DFT results

formula; space group; case; method; result
La2PtCuC; P4/mmm, #123; fixed La2CoCuC cell; r2SCAN; "average nearest-neighbour interatomic distance 2.423 Å; average distance from the Pt site to its 2 nearest neighbors 1.799 Å"
TiV2Sb; Ama2, #40; fixed TiNb2Sb cell; r2SCAN; "average nearest-neighbour interatomic distance 2.698 Å; average distance from the V site to its 14 nearest neighbors 3.051 Å"
CsGaS2; C2, #5; fixed CsGaSe2 cell; r2SCAN; "average nearest-neighbour interatomic distance 2.658 Å; average distance from the S site to its 2 nearest neighbors 2.314 Å"
chalcopyrite CuInTe2; -; shear strain of +3.6% between the [110] and [001] directions; r2SCAN; "average nearest-neighbour interatomic distance 2.637 Å; shortest In–neighbor distance in the first coordination shell 2.814 Å; maximum first-shell In–neighbour separation r_max 2.840 Å"